Simulation summary

We ran r2SCAN meta-GGA on V5O6 (C2/m) and found that its B_0 is 187 GPa.
When the zirconium nitride Zr₅N₆ (Cmcm) is calculated with r2SCAN meta-GGA, the B_0 is 233 GPa.
When ZrNb₃Fe₈ intermetallic (I4̄2d) is calculated with r2SCAN meta-GGA, the B_0 is 165 GPa.
When the manganese molybdenum technetium fluoride Mn₂MoTc₂F₁₅ (Cc) is calculated with r2SCAN+U, the B_0 is 22 GPa.
When CrNi3 (I4/mmm) is calculated with r2SCAN meta-GGA, the B_0 is 196 GPa.
When CdAlSbSe (Pca21) is calculated with r2SCAN+rVV10, the B_0 is 53 GPa.
When the thallium aluminum selenide TlAlSe₂ (C2/c) is calculated with r2SCAN+rVV10, the B_0 is 35 GPa.
We ran r2SCAN+rVV10 on Sr₃Pm₃TlSnN₂ (R3̄m) and found that its B_0 is 65 GPa.
When Ti3Mn4Al (Im-3m) is calculated with DFT (PBEsol), the B_0 is 177 GPa.
When trirutile zinc antimonate is calculated with r2SCAN meta-GGA, the B_0 is 197 GPa.
When Hf₂W₂MoTc₂Zn (P4/mmm) is calculated with r2SCAN meta-GGA, the B_0 is 214 GPa.
When LiNiO₂ (lithium nickel oxide) (P2₁/c) is calculated with r2SCAN+U, the B_0 is 136 GPa.